Within optB88-vdW, Sc2InN3 in C2/m (remark: doubtful: it includes the strain energy of another functional's geometry) is found to have a ΔEf of -1.42 eV atom⁻¹.

Within r²SCAN, TiV2W3N6 in Imm2 (-3% axial strain in the [001] direction) is found to have a maximum distance from W to its first-shell neighbors of 2.143 angstrom and a mean ε_trans of 0.630 %.